First-principles data

Calculations on Ca3BiCuTi3O12 [No. 1] with r²SCAN yield a largest local moment of 1.00 μB, a magnetisation μ0M of 0.00 T and an energy by which FM order is favored over the best competing order of -43 meV per magnetic atom.
With r²SCAN, we obtain for Fe15Pd44P [No. 83] a largest local moment of 3.58 μB, a magnetisation μ0M of 0.89 T, a magnitude of the spin polarisation P at the Fermi energy of 43 % and an energy by which FM order is favored over the best competing order of 14 meV per magnetic atom.
With r²SCAN, we obtain for CaMg7Ni2O10 [C2/m] a largest local moment of 1.57 μB, a magnetisation μ0M of 0.00 T and an energy by which FM order is favored over the best competing order of -164 meV per magnetic atom.
With r²SCAN, we obtain for V17Si40 [C2] (remark: the magnetic order is undecided) a largest local moment of 0.13 μB, a magnetisation μ0M of 0.02 T, a magnitude of the spin polarisation P at the Fermi energy of 6 % and an energy by which FM order is favored over the best competing order of 0.0 meV per magnetic atom.
Calculations on Fe5Co6Al [Immm] with r²SCAN yield a largest local moment of 3.10 μB, a magnetisation μ0M of 2.11 T, a magnitude of the spin polarisation P at the Fermi energy of 48 % and an energy by which FM order is favored over the best competing order of 194 meV per magnetic atom.
With HSE06, we obtain for Fe2Ga(AsO4)3 [C2] a largest local moment of 3.87 μB, a magnetisation μ0M of 0.00 T and an energy by which FM order is favored over the best competing order of -7 meV per magnetic atom.
With r²SCAN, we obtain for Sr2Ru2O7 [No. 36] a largest local moment of 1.30 μB, a magnetisation μ0M of 0.00 T and an energy by which FM order is favored over the best competing order of -129 meV per magnetic atom.
Calculations on Mn3Po(SeO3)8 [No. 2] with HSE06 (remark: the magnetic order is undecided) yield a largest local moment of 2.60 μB, a magnetisation μ0M of 0.06 T and an energy by which FM order is favored over the best competing order of 0.0 meV per magnetic atom.
With r2SCAN+U, we obtain for MnTiO4 [No. 14] a largest local moment of 2.55 μB, a magnetisation μ0M of 0.00 T and an energy by which FM order is favored over the best competing order of -4 meV per magnetic atom.
Calculations on L12-ordered NiPt3 with r²SCAN yield a largest local moment of 1.08 μB, a magnetisation μ0M of 0.00 T, a magnitude of the spin polarisation P at the Fermi energy of 0.00 % and an energy by which FM order is favored over the best competing order of -24 meV per magnetic atom.
With r2SCAN+rVV10, we obtain for Ba2Cu [No. 194] a largest local moment of 0.05 μB, a magnetisation μ0M of 0.04 T and a magnitude of the spin polarisation P at the Fermi energy of 5 %.
With r²SCAN, we obtain for Co3Pt7Ga2 [P-3m1] a largest local moment of 2.08 μB, a magnetisation μ0M of 0.00 T, a magnitude of the spin polarisation P at the Fermi energy of 0.00 % and an energy by which FM order is favored over the best competing order of -17 meV per magnetic atom.